With DFT (PBEsol), we obtain for YBiCl$_6$ [R3, No. 146] an average volume per atom of 33.5 Å3/atom.